DFT results

formula, symmetry, method, atomic volume [A^3/atom]
tetragonal K2NiVF6, P4/mmm, r2SCAN+U+rVV10, 13.4